Calculated properties

When penetration of atomic chlorine into the silicon-terminated (112) surface of tetragonal-phase MoSi2 (chlorine coverage 1.2 nm⁻², from the most favorable site on the surface to the most favorable one at most 2.15 Å beneath it) is calculated with rev-vdW-DF2 (remark: not checked against measurements; a lower route may have been missed; the saddle leads to a state with a displaced host atom), the overall barrier (without zero-point energy) is 8.20 eV.

When a shorted capacitor of wurtzite Al0.67Sc0.33N (0001) between Mo(110) electrodes (8 cation planes thick, ordered alloy with zigzag chains of the rarer cation, bcc Mo strained to fit the film, abrupt single-domain model, with Al in place of all the outermost cations at its top interface, polarized toward the top interface) is calculated with RPBE on r²SCAN+rVV10 geometries (remark: not checked against measurements), the shift of the top interface's electron barrier from the stoichiometric interface's is -0.08 eV.